{"compound": "Y₂ZnO₄", "space_group": "C2/m, No. 12", "method": "HSE06", "calculated band gap [eV]": 4.6}
{"compound": "Ba₃Cu₃Sc₃InO₁₂", "space_group": "I222, No. 23", "method": "HSE06", "calculated band gap [eV]": 3.0}
{"compound": "K3In(IO3)6", "space_group": "P-1", "method": "HSE06", "calculated band gap [eV]": 4.7}
{"compound": "CeMgPd5P2", "space_group": "P4/mmm", "method": "HSE06", "calculated band gap [eV]": 0.0}
{"compound": "defect chalcopyrite cadmium gallium telluride", "method": "HSE06", "calculated band gap [eV]": 2.0}
{"compound": "BaCeS3", "space_group": "Pnma", "method": "HSE06", "calculated band gap [eV]": 2.2}
{"compound": "MoAl₅", "space_group": "P321, No. 150", "method": "r2SCAN", "calculated band gap [eV]": 0.0}
{"compound": "Tl3Ce2BiSe6", "space_group": "C2/m", "method": "HSE06", "calculated band gap [eV]": 1.4}
{"compound": "Ba2NpHfO6", "space_group": "C2/m", "method": "HSE06", "calculated band gap [eV]": 3.7}
{"compound": "Ba₂Cd₂O₂TeSe", "space_group": "P3m1, No. 156", "method": "r²SCAN+rVV10", "calculated band gap [eV]": 1.3}
{"compound": "CsBa₂Ni₂H₁₁", "space_group": "I4/mmm, No. 139", "method": "HSE06", "calculated band gap [eV]": 1.1}
{"compound": "Sr₃Sc₂ZrAs₆", "space_group": "C2/m, No. 12", "method": "HSE06", "calculated band gap [eV]": 0.0}
{"compound": "NaCdVO₄", "space_group": "Cmcm, No. 63", "method": "HSE06", "calculated band gap [eV]": 4.7}
{"compound": "Al2SnO4", "space_group": "Ama2", "method": "HSE06", "calculated band gap [eV]": 4.7}
{"compound": "BaGeN", "space_group": "C2/m, No. 12", "method": "HSE06", "calculated band gap [eV]": 0.0}
{"compound": "C19H24N4O2", "space_group": "P1", "method": "HSE06", "calculated band gap [eV]": 4.9}
{"compound": "AlCrAsO₆", "space_group": "P-31c, No. 163", "method": "r²SCAN+U", "calculated band gap [eV]": 0.0}
{"compound": "Cu₆OF₁₁", "space_group": "P1, No. 1", "method": "HSE06", "calculated band gap [eV]": 1.9}
{"compound": "GdPtP", "space_group": "P-6m2, No. 187", "method": "HSE06", "calculated band gap [eV]": 0.0}
{"compound": "LiAcCu2Sb2", "space_group": "P-3m1", "method": "HSE06", "calculated band gap [eV]": 0.0}
{"compound": "Sc₃ZrCo", "space_group": "C2/m, No. 12", "method": "r2SCAN", "calculated band gap [eV]": 0.0}
{"compound": "NiV5(PO4)6", "space_group": "P1", "method": "HSE06", "calculated band gap [eV]": 0.7}
{"compound": "CaPdO₃", "space_group": "Cmcm, No. 63", "method": "HSE06", "calculated band gap [eV]": 2.5}
{"compound": "V2Br3Cl", "space_group": "C2/m", "method": "HSE06", "calculated band gap [eV]": 4.0}
{"compound": "CaHgPb", "space_group": "P6₃/mmc, No. 194", "method": "HSE06", "calculated band gap [eV]": 0.0}
{"compound": "RbTlAu2S2", "space_group": "Amm2", "method": "HSE06", "calculated band gap [eV]": 1.9}
{"compound": "Sr₃Ti₂MoO₉", "space_group": "C2/m, No. 12", "method": "HSE06", "calculated band gap [eV]": 0.7}
{"compound": "C₂₆H₁₆N₈O₂", "space_group": "P-1, No. 2", "method": "HSE06", "calculated band gap [eV]": 0.9}
{"compound": "Al2(CN2)3", "space_group": "R-3c", "method": "HSE06", "calculated band gap [eV]": 4.2}
{"compound": "Li₂PaSe₃", "space_group": "Immm, No. 71", "method": "HSE06", "calculated band gap [eV]": 2.0}
{"compound": "Zr₆SiAs₂", "space_group": "P-62m, No. 189", "method": "r2SCAN", "calculated band gap [eV]": 0.0}
{"compound": "RbNaTl2Cl8", "space_group": "I-4", "method": "HSE06", "calculated band gap [eV]": 3.5}